First-principles data

crystal & case & method & remark & electron capture barrier from Marcus theory (initial charge state 0) [eV] & Marcus-theory energy barrier to hole capture, initial charge -1 [eV] \\
\hline
β-silicon carbide & Co_Si center, spin-polarized, total moment 1 μB at charge state 0 and 2 μB at charge state -1, not the lowest-energy structure but a metastable one at charge state -1 & r²SCAN & the carrier changes its orbital on the way; such barriers missed their lab check, and real ones can be far lower & 0.00 & 0.84 \\